Simulation summary

| Formula | Symmetry | System | Theory | Remark | Result |
|---|---|---|---|---|---|
| Hf3TiC2S2 | P-6m2 | - | PET-MAD-S 1.6 (machine-learned potential) | - | shear modulus (Hill average) 125.3 GPa; Young's modulus (Hill average) 298.8 GPa; highest zone-centre vibration of the computed cell 609.8 cm⁻¹; energy relative to the P3m1 order 3.907 meV/atom; Poisson's ratio (Hill average) 0.192; longitudinal speed of sound in a polycrystal 5.812 km/s |
| SrAuAg | C2/m | - | SevenNet-l3i5 (machine-learned potential) | - | shear modulus (Hill average) 13.73 GPa; Young's modulus (Hill average) 37.70 GPa; Poisson's ratio (Hill average) 0.372; longitudinal speed of sound in a polycrystal 2.842 km/s; transverse speed of sound in a polycrystal 1.282 km/s; elastic Debye temperature 145.3 K |
| K2ZnSe2 | Ibam | on the lattice of K2MnSe2 | r2SCAN | - | shear modulus (Hill average) 10.87 GPa; Young's modulus (Hill average) 27.48 GPa; Poisson's ratio (Hill average) 0.264; longitudinal speed of sound in a polycrystal 3.217 km/s; transverse speed of sound in a polycrystal 1.823 km/s |
| Pt3Ag5 | P4/mmm | - | PBEsol | - | shear modulus (Hill average) 49.74 GPa; Young's modulus (Hill average) 135.6 GPa; energy relative to the R-3m structure 24.01 meV/atom; Poisson's ratio (Hill average) 0.363; longitudinal speed of sound in a polycrystal 3.967 km/s; transverse speed of sound in a polycrystal 1.841 km/s |
| Rb2HgF6 | Fm-3m | - | PET-MAD-S 1.6 (machine-learned potential) | - | shear modulus (Hill average) 9.45 GPa; Young's modulus (Hill average) 23.91 GPa; elastic constant C11 27.35 GPa; elastic constant C12 11.74 GPa; elastic constant C44 10.74 GPa; Poisson's ratio (Hill average) 0.265 |
| Cr2GaC MAX phase | P63/mmc | - | SevenNet-0 (machine-learned potential) | - | shear modulus (Hill average) 40.64 GPa; Young's modulus (Hill average) 111.5 GPa; elastic constant C11 176.5 GPa; elastic constant C12 104.4 GPa; elastic constant C13 130.5 GPa; elastic constant C33 265.4 GPa |
| Co3PdNi2 | P2/m | - | EAM (force field) | - | shear modulus (Hill average) 60.13 GPa; Young's modulus (Hill average) 161.5 GPa; Poisson's ratio (Hill average) 0.343; longitudinal speed of sound in a polycrystal 5.178 km/s; transverse speed of sound in a polycrystal 2.531 km/s; elastic Debye temperature 371.7 K |
| In4AlP2Sb3 | Imm2 | - | SOGGA | - | shear modulus (Hill average) 24.33 GPa; Young's modulus (Hill average) 63.51 GPa; Poisson's ratio (Hill average) 0.305; Vickers hardness (empirical estimate) 3.675 GPa; longitudinal speed of sound in a polycrystal 4.085 km/s; transverse speed of sound in a polycrystal 2.164 km/s |
| SrPb2Te3 | Immm | fixed SrSn2Te3 cell | PET-OMat-S (machine-learned potential) | - | shear modulus (Hill average) 21.00 GPa; Young's modulus (Hill average) 54.44 GPa; Poisson's ratio (Hill average) 0.296; longitudinal speed of sound in a polycrystal 3.217 km/s; transverse speed of sound in a polycrystal 1.731 km/s; elastic Debye temperature 176.0 K |
| Cs2KZrOF5 | I4mm | - | r2SCAN | - | shear modulus (Hill average) 18.47 GPa; Young's modulus (Hill average) 47.52 GPa; elastic constant C11 59.02 GPa; elastic constant C12 34.27 GPa; elastic constant C13 19.17 GPa |
| Ne | Fm-3m | under 4 GPa pressure | rVV10 | - | shear modulus (Hill average) 8.52 GPa; Young's modulus (Hill average) 22.99 GPa; elastic constant C11 30.99 GPa; elastic constant C12 22.56 GPa; elastic constant C44 13.60 GPa |
| Ce2Pd4CuGa3 | P-4m2 | - | PET-OMat-S (machine-learned potential) | - | shear modulus (Hill average) 19.51 GPa; Young's modulus (Hill average) 54.70 GPa; elastic constant C11 99.92 GPa; elastic constant C12 85.32 GPa; elastic constant C13 87.72 GPa; elastic constant C33 123.7 GPa |
| MnRu4CuGa2 | P4/mmm | - | PET-OMat-S (machine-learned potential) | - | shear modulus (Hill average) 90.12 GPa; Young's modulus (Hill average) 236.4 GPa; elastic constant C11 366.7 GPa; elastic constant C12 83.47 GPa; elastic constant C13 177.3 GPa; elastic constant C33 272.1 GPa |
| RbCdSbCl6 | P312 | - | MACE-MPA-0 (machine-learned potential) | - | shear modulus (Hill average) 4.48 GPa; Young's modulus (Hill average) 11.90 GPa; elastic constant C11 26.25 GPa; elastic constant C12 14.89 GPa; elastic constant C13 7.93 GPa; elastic constant C33 9.43 GPa |
| MoCd6 | Fm-3m | - | vdW-DF-cx | - | shear modulus (Hill average) 39.53 GPa; Young's modulus (Hill average) 102.7 GPa; elastic constant C11 115.5 GPa; elastic constant C12 70.36 GPa; elastic constant C44 57.52 GPa; Poisson's ratio (Hill average) 0.299 |
| Al5RhPt2 | P3m1 | - | MACE-MPA-0 (machine-learned potential) | - | shear modulus (Hill average) 29.78 GPa; Young's modulus (Hill average) 82.24 GPa; elastic constant C11 158.9 GPa; elastic constant C12 86.45 GPa; elastic constant C13 83.43 GPa; elastic constant C33 221.3 GPa |
| V8CrMo3 | C2/m | - | MACE-MPA-0 (machine-learned potential) | - | shear modulus (Hill average) 57.17 GPa; Young's modulus (Hill average) 158.0 GPa; Poisson's ratio (Hill average) 0.382; longitudinal speed of sound in a polycrystal 6.356 km/s; transverse speed of sound in a polycrystal 2.776 km/s; elastic Debye temperature 387.8 K |
| AgCuAl3 | Imm2 | - | PET-OMat-S (machine-learned potential) | - | shear modulus (Hill average) 12.68 GPa; Young's modulus (Hill average) 36.33 GPa; Poisson's ratio (Hill average) 0.433; longitudinal speed of sound in a polycrystal 4.468 km/s; transverse speed of sound in a polycrystal 1.533 km/s; elastic Debye temperature 208.0 K |
| PbMgSn2S4 | Cmmm | fixed PbMgSn2Se4 cell | MACE-MPA-0 (machine-learned potential) | - | shear modulus (Hill average) 17.05 GPa; Young's modulus (Hill average) 43.23 GPa; Poisson's ratio (Hill average) 0.268; longitudinal speed of sound in a polycrystal 3.400 km/s; transverse speed of sound in a polycrystal 1.913 km/s; elastic Debye temperature 212.3 K |
| CaTiH4 | R-3m | fixed SrTiH4 cell | MACE-MPA-0 (machine-learned potential) | - | shear modulus (Hill average) 37.10 GPa; Young's modulus (Hill average) 83.94 GPa; elastic constant C11 82.66 GPa; elastic constant C12 13.88 GPa; elastic constant C13 12.46 GPa; elastic constant C33 99.49 GPa |
| MnCrAl6 | P4/mmm | - | MACE-MPA-0 (machine-learned potential) | - | shear modulus (Hill average) 69.73 GPa; Young's modulus (Hill average) 170.4 GPa; elastic constant C11 153.2 GPa; elastic constant C12 91.53 GPa; elastic constant C13 51.89 GPa; elastic constant C33 223.3 GPa |
| HfMnAg | I4mm | - | MACE-MPA-0 (machine-learned potential) | doubtful: it relaxed to a cell whose proportions differ from the given one's by over 8% | shear modulus (Hill average) 41.33 GPa; Young's modulus (Hill average) 108.8 GPa; elastic constant C11 148.9 GPa; elastic constant C12 85.43 GPa; elastic constant C13 88.28 GPa; elastic constant C33 98.75 GPa |
| Ti2Sn | P63/mmc | - | r2SCAN | - | shear modulus (Hill average) 67.11 GPa; Young's modulus (Hill average) 170.3 GPa; elastic constant C11 225.6 GPa; elastic constant C12 105.1 GPa; elastic constant C13 45.47 GPa; elastic constant C33 263.9 GPa |
| Ga2InAs2Sb | P3m1 | - | PET-OMAD-S (machine-learned potential) | - | shear modulus (Hill average) 26.41 GPa; Young's modulus (Hill average) 67.92 GPa; elastic constant C11 86.18 GPa; elastic constant C12 38.71 GPa; elastic constant C13 28.24 GPa; elastic constant C33 114.4 GPa |
| Rh21CoPt2 | Immm | - | SevenNet-l3i5 (machine-learned potential) | - | shear modulus (Hill average) 96.71 GPa; Young's modulus (Hill average) 258.6 GPa; Poisson's ratio (Hill average) 0.337; longitudinal speed of sound in a polycrystal 5.567 km/s; transverse speed of sound in a polycrystal 2.761 km/s; elastic Debye temperature 380.7 K |
| Ba2CoZnSe6 | Fm-3m | - | MACE-MPA-0 (machine-learned potential) | - | shear modulus (Hill average) 4.48 GPa; Young's modulus (Hill average) 13.04 GPa; elastic constant C11 67.31 GPa; elastic constant C12 38.51 GPa; elastic constant C44 1.48 GPa; Poisson's ratio (Hill average) 0.455 |
| PbZn2SeTe2 | P3m1 | - | SevenNet-0 (machine-learned potential) | - | shear modulus (Hill average) 8.75 GPa; Young's modulus (Hill average) 24.26 GPa; elastic constant C11 52.16 GPa; elastic constant C12 26.23 GPa; elastic constant C13 25.28 GPa; elastic constant C33 63.36 GPa |
| As2SeTe2 | R-3m | fixed Sc2SeTe2 cell | rVV10 | - | shear modulus (Hill average) 20.60 GPa; Young's modulus (Hill average) 51.60 GPa; elastic constant C11 92.43 GPa; elastic constant C12 21.61 GPa; elastic constant C13 20.02 GPa |
| CaLa2Ag6 | P6/mmm | - | PET-OMat-S (machine-learned potential) | - | shear modulus (Hill average) 13.57 GPa; Young's modulus (Hill average) 37.11 GPa; elastic constant C11 87.42 GPa; elastic constant C12 59.60 GPa; elastic constant C13 38.04 GPa; elastic constant C33 39.09 GPa |
| CuHg2GaSe4 | Cm | - | PET-OMAD-S (machine-learned potential) | - | shear modulus (Hill average) 16.14 GPa; Young's modulus (Hill average) 43.86 GPa; Poisson's ratio (Hill average) 0.358; longitudinal speed of sound in a polycrystal 3.211 km/s; transverse speed of sound in a polycrystal 1.508 km/s; elastic Debye temperature 173.2 K |
| BeCu2PbSe4 | Ama2 | - | MACE-MPA-0 (machine-learned potential) | - | shear modulus (Hill average) 15.75 GPa; Young's modulus (Hill average) 42.97 GPa; highest zone-centre vibration of the computed cell 443.7 cm⁻¹; energy relative to the I-42m order 12.15 meV/atom; Poisson's ratio (Hill average) 0.364; longitudinal speed of sound in a polycrystal 3.523 km/s |
| CdSrPBr | R3m | - | PET-OMat-S (machine-learned potential) | - | shear modulus (Hill average) 18.87 GPa; Young's modulus (Hill average) 43.09 GPa; elastic constant C11 68.84 GPa; elastic constant C12 15.09 GPa; elastic constant C13 2.24 GPa; elastic constant C33 26.86 GPa |